Simulation summary

Compound; Case; Method; Remark; Result
reactant complex of the gas-phase ligand exchange Ru(Me-amd)2(CO)2 + BCl3 → Ru(Me-amd)Cl(CO)2 + BCl2N(C(CH3)(NCH3))(CH3); "singlet; Me-amd: N,N'-dimethylacetamidinate"; ωB97X-D3(BJ); -; "S − S(separated reactants) at 298 K and 1 bar -208.2 J/(mol K); sum of Hirshfeld atomic charges Σq over the fragment from reactant 1 0.42 e"
an intermediate of the gas-phase ligand exchange CuI + TiCl4 → CuCl + TiCl3I; singlet, with both the old and the new bonds; ωB97X-D3(BJ); -; "S − S(separated reactants) at 298 K and 1 bar -140.0 J/(mol K); Cu–Ti bond length (additional bond between the reactants) 2.91 Å; MBO(Cu–Ti) for the additional bond between reactants 1 and 2 0.12; sum of Hirshfeld atomic charges Σq over the fragment from reactant 1 0.29 e"
pre-reaction complex of the gas-phase insertion TaBr5 + GeH2 → Ta(GeH2Br)Br4; total electron spin 0; ωB97X-D3(BJ); -; "S − S(separated reactants) at 298 K and 1 bar -152.7 J/(mol K); Ta–H bond length (additional bond between the reactants) 1.93 Å; MBO(Ta–H) for the additional bond between reactants 1 and 2 0.43; sum of Hirshfeld atomic charges Σq over the fragment from reactant 1 0.01 e"
reactant adduct in the vapor-phase protolysis step TiH2F2 + H2 → TiH3F + HF; total electron spin 0; ωB97X-D3(BJ); -; "S − S(separated reactants) at 298 K and 1 bar -65.3 J/(mol K); sum of Hirshfeld atomic charges Σq over the fragment from reactant 1 -0.06 e"
reactant complex of the gas-phase protolysis Co(Me-amd)2 + HCl → Co(Me-amd)Cl + HMe-amd; "quartet; HMe-amd: N,N'-dimethylacetamidine, Me-amd: N,N'-dimethylacetamidinate"; ωB97X-D3(BJ); -; "S − S(separated reactants) at 298 K and 1 bar -123.2 J/(mol K); sum of Hirshfeld atomic charges Σq over the fragment from reactant 1 0.16 e; integrated spin density on the atoms of reactant 1 3.00"
reactant complex of the gas-phase oxidative addition Mo(CH2CHCH2)Cp(CO) + CH4 → MoH(CH2CHCH2)(CH3)Cp(CO); total electron spin 0; ωB97X-D3(BJ); -; "S − S(separated reactants) at 298 K and 1 bar -126.7 J/(mol K); sum of Hirshfeld atomic charges Σq over the fragment from reactant 1 -0.07 e"
reactant adduct in the vapor-phase protolysis step Sc(OH)Cl2 + H2O → Sc(OH)2Cl + HCl; total electron spin 0; ωB97X-D3(BJ); -; "S − S(separated reactants) at 298 K and 1 bar -131.8 J/(mol K); sum of Hirshfeld atomic charges Σq over the fragment from reactant 1 -0.26 e"
encounter complex for gas-phase conversion of Hf(CH3)3Cl and Al(CH3)3 into Hf(CH3)4 and Al(CH3)2Cl by ligand exchange; total electron spin 0; ωB97X-D3(BJ); -; "S − S(separated reactants) at 298 K and 1 bar -211.2 J/(mol K); Hf–Al bond length (additional bond between the reactants) 2.67 Å; MBO(Hf–Al) for the additional bond between reactants 1 and 2 0.29; Hf–C bond length (additional bond between the reactants) 2.62 Å; MBO(Hf–C) for the additional bond between reactants 1 and 2 0.36; C–Al bond length (additional bond between the reactants) 2.04 Å"
an intermediate of the gas-phase protolysis Pt(MeCp)(CH3)2Cl + HCl → Pt(MeCp)(CH3)Cl2 + CH4; singlet, whose only reacting bonds are the old Pt-C and the new H-C; ωB97X-D3(BJ); -; "S − S(separated reactants) at 298 K and 1 bar -141.7 J/(mol K); Pt–H bond length (additional bond between the reactants) 1.92 Å; MBO(Pt–H) for the additional bond between reactants 1 and 2 0.20; sum of Hirshfeld atomic charges Σq over the fragment from reactant 1 0.58 e"
reactant complex of the gas-phase abstraction Al(N(CH3)2)3 + CH3 → Al(CH3NCH2)(N(CH3)2)2 + CH4; calculated as a doublet; ωB97X-D3(BJ); -; "S − S(separated reactants) at 298 K and 1 bar -133.9 J/(mol K); Al–C bond length (additional bond between the reactants) 1.97 Å; MBO(Al–C) for the additional bond between reactants 1 and 2 1.12; sum of Hirshfeld atomic charges Σq over the fragment from reactant 1 0.23 e; integrated spin density on the atoms of reactant 1 1.00"
reactant complex of the gas-phase abstraction Rh(Me-amd)(CO)2 + NH2 → Rh(CH3NC(CH3)NCH2)(CO)2 + NH3; "doublet; Me-amd: N,N'-dimethylacetamidinate"; ωB97X-D3(BJ); -; "S − S(separated reactants) at 298 K and 1 bar -154.8 J/(mol K); Rh–N bond length (additional bond between the reactants) 1.94 Å; MBO(Rh–N) for the additional bond between reactants 1 and 2 0.90; sum of Hirshfeld atomic charges Σq over the fragment from reactant 1 0.09 e; integrated spin density on the atoms of reactant 1 0.64"
exit-channel complex of the gas-phase Ta(CH3O)5 + AlCl3 → Ta(CH3O)4Cl + Al(CH3O)Cl2 ligand exchange; total electron spin 0; ωB97X-D3(BJ); -; "S − S(separated reactants) at 298 K and 1 bar -207.4 J/(mol K); O–Al bond length (additional bond between the reactants) 1.79 Å; MBO(O–Al) for the additional bond between reactants 1 and 2 0.75; sum of Hirshfeld atomic charges Σq over the fragment from reactant 1 0.28 e"
intermediate in the gas-phase oxidative addition of CH4 to RuCl2(CO)2 to give RuH(CH3)Cl2(CO)2; singlet state, after bond formation but before bond cleavage; ωB97X-D3(BJ); -; "S − S(separated reactants) at 298 K and 1 bar -124.0 J/(mol K); sum of Hirshfeld atomic charges Σq over the fragment from reactant 1 -0.12 e"
pre-reaction complex of the gas-phase oxidative addition PtCl2(CO)2 + HF → PtHCl2F(CO)2; total electron spin 0; ωB97X-D3(BJ); -; "S − S(separated reactants) at 298 K and 1 bar -113.1 J/(mol K); sum of Hirshfeld atomic charges Σq over the fragment from reactant 1 0.09 e"
reactant complex of the gas-phase protolysis WH2Cp2 + CH3CH2OH → WH2(CH3CH2O)Cp + CpH; total electron spin 0; ωB97X-D3(BJ); -; "S − S(separated reactants) at 298 K and 1 bar -146.9 J/(mol K); sum of Hirshfeld atomic charges Σq over the fragment from reactant 1 0.07 e"
encounter complex for gas-phase conversion of InF3 and Ga(CH3)3 into In(CH3)F2 and Ga(CH3)2F by ligand exchange; total electron spin 0; ωB97X-D3(BJ); -; "S − S(separated reactants) at 298 K and 1 bar -140.5 J/(mol K); sum of Hirshfeld atomic charges Σq over the fragment from reactant 1 -0.28 e"
reactant complex of the gas-phase abstraction Rh(MeCp)(chd) + Cl → Rh(cyclo[CH2CHCHCHCHCH])(MeCp) + HCl; "doublet; chd: 1,3-cyclohexadiene"; ωB97X-D3(BJ); -; "S − S(separated reactants) at 298 K and 1 bar -110.8 J/(mol K); Rh–Cl bond length (additional bond between the reactants) 2.32 Å; MBO(Rh–Cl) for the additional bond between reactants 1 and 2 0.76; sum of Hirshfeld atomic charges Σq over the fragment from reactant 1 0.34 e; integrated spin density on the atoms of reactant 1 0.94"
intermediate in the homogeneous gas-phase conversion of PtHF5 and H2 into PtH2F4 and HF via protolysis; triplet, whose only reacting bonds are the old Pt-F and the new H-F; ωB97X-D3(BJ); a species has a lower, rearranged form; S − S(separated reactants) at 298 K and 1 bar -51.8 J/(mol K)
encounter complex for gas-phase conversion of IrCl3 and Al(C2H5)3 into Ir(C2H5)Cl2 and Al(C2H5)2Cl by ligand exchange; triplet spin state; ωB97X-D3(BJ); -; "S − S(separated reactants) at 298 K and 1 bar -197.3 J/(mol K); Ir–Al bond length (additional bond between the reactants) 2.56 Å; MBO(Ir–Al) for the additional bond between reactants 1 and 2 0.55; Ir–C bond length (additional bond between the reactants) 2.59 Å; MBO(Ir–C) for the additional bond between reactants 1 and 2 0.20; Ir–H bond length (additional bond between the reactants) 1.86 Å"
encounter complex for gas-phase conversion of TaH3Br2 and BH3 into TaH4Br and BH2Br by ligand exchange; total electron spin 0; ωB97X-D3(BJ); -; "S − S(separated reactants) at 298 K and 1 bar -164.4 J/(mol K); Ta–B bond length (additional bond between the reactants) 2.20 Å; MBO(Ta–B) for the additional bond between reactants 1 and 2 0.66; Ta–H bond length (additional bond between the reactants) 2.00 Å; MBO(Ta–H) for the additional bond between reactants 1 and 2 0.32; H–B bond length (additional bond between the reactants) 1.27 Å"
reactant adduct in the vapor-phase protolysis step AlH(CH3)F + HF → AlHF2 + CH4; total electron spin 0; ωB97X-D3(BJ); -; "S − S(separated reactants) at 298 K and 1 bar -126.0 J/(mol K); sum of Hirshfeld atomic charges Σq over the fragment from reactant 1 -0.14 e"
intermediate in the homogeneous gas-phase conversion of Mo(CH2CHCH2)4 and HCl into Mo(CH2CHCH2)3Cl and CH3CHCH2 via protolysis; singlet state, with the old Mo-C and the new H-C as its only reacting bonds; ωB97X-D3(BJ); -; "S − S(separated reactants) at 298 K and 1 bar -121.8 J/(mol K); Mo–H bond length (additional bond between the reactants) 2.14 Å; MBO(Mo–H) for the additional bond between reactants 1 and 2 0.17; H–Cl bond length (additional bond between the reactants) 2.28 Å; MBO(H–Cl) for the additional bond between reactants 1 and 2 0.13; sum of Hirshfeld atomic charges Σq over the fragment from reactant 1 0.58 e"
the product complex of the gas-phase protolysis MoCp2Cl2 + HI → MoCp2ClI + HCl; singlet; ωB97X-D3(BJ); -; "S − S(separated reactants) at 298 K and 1 bar -144.9 J/(mol K); sum of Hirshfeld atomic charges Σq over the fragment from reactant 1 0.13 e"
exit-channel complex of the gas-phase WH(O)F3 + SiH4 → WH2(O)F2 + SiH3F ligand exchange; total electron spin 0; ωB97X-D3(BJ); -; "S − S(separated reactants) at 298 K and 1 bar -122.9 J/(mol K); sum of Hirshfeld atomic charges Σq over the fragment from reactant 1 -0.17 e"
encounter complex for gas-phase conversion of Ti(CH3)Cl3 and AlCl3 into TiCl4 and Al(CH3)Cl2 by ligand exchange; total electron spin 0; ωB97X-D3(BJ); -; "S − S(separated reactants) at 298 K and 1 bar -162.2 J/(mol K); Cl–Al bond length (additional bond between the reactants) 2.20 Å; MBO(Cl–Al) for the additional bond between reactants 1 and 2 0.78; sum of Hirshfeld atomic charges Σq over the fragment from reactant 1 0.08 e"
an intermediate of the gas-phase ligand exchange RhF6 + SiH2I2 → RhF5I + SiH2FI; quartet, whose only reacting bonds are the old Rh-F and the new Si-F; ωB97X-D3(BJ); -; "S − S(separated reactants) at 298 K and 1 bar -126.8 J/(mol K); F–I bond length for the shorter additional bond between the two reactants 2.44 Å; bond order (Mayer) of the shorter extra fluorine–iodine bond joining the two reactants 0.28; length of the longer additional bond between the reactants (F-I) 2.45 Å; Mayer bond order of the longer additional F-I bond between the two reactants 0.27; sum of Hirshfeld atomic charges Σq over the fragment from reactant 1 -0.68 e"
product complex of the gas-phase abstraction Ir(Me-amd)(CO)2 + NH2 → Ir(CH3NC(CH3)NCH2)(CO)2 + NH3; "doublet; Me-amd: N,N'-dimethylacetamidinate"; ωB97X-D3(BJ); -; "S − S(separated reactants) at 298 K and 1 bar -171.2 J/(mol K); Ir–N bond length (additional bond between the reactants) 2.18 Å; MBO(Ir–N) for the additional bond between reactants 1 and 2 0.48; sum of Hirshfeld atomic charges Σq over the fragment from reactant 1 -0.14 e; integrated spin density on the atoms of reactant 1 0.97"
reactant complex (RC) for ReF6 + HN(CH3)2 → Re(N(CH3)2)F5 + HF (protolysis, gas phase); calculated as a doublet; ωB97X-D3(BJ); -; "S − S(separated reactants) at 298 K and 1 bar -176.1 J/(mol K); sum of Hirshfeld atomic charges Σq over the fragment from reactant 1 -0.33 e; integrated spin density on the atoms of reactant 1 1.00"
reactant complex (RC) for TiCl4 + CH3C(O)OH → Ti(CH3C(O)O)Cl3 + HCl (protolysis, gas phase); total electron spin 0; ωB97X-D3(BJ); -; "S − S(separated reactants) at 298 K and 1 bar -151.8 J/(mol K); sum of Hirshfeld atomic charges Σq over the fragment from reactant 1 -0.19 e"
the product complex of the gas-phase ligand exchange Cu(dmap)2 + SiH2I2 → Cu(dmap)I + SiH2IOCH(CH2N(CH3)2)(CH3); "doublet; dmap: 1-dimethylamino-2-propoxide"; ωB97X-D3(BJ); -; "S − S(separated reactants) at 298 K and 1 bar -194.5 J/(mol K); sum of Hirshfeld atomic charges Σq over the fragment from reactant 1 0.28 e; integrated spin density on the atoms of reactant 1 0.92"
the product complex of the gas-phase protolysis Pt(CH3)3Cp + HBr → Pt(CH3)3Br + CpH; singlet; ωB97X-D3(BJ); -; "S − S(separated reactants) at 298 K and 1 bar -149.8 J/(mol K); sum of Hirshfeld atomic charges Σq over the fragment from reactant 1 0.33 e"
product complex of the gas-phase protolysis MnCp2 + HI → MnCpI + CpH; sextet; ωB97X-D3(BJ); a ground state's spin is unsure; S − S(separated reactants) at 298 K and 1 bar -125.4 J/(mol K)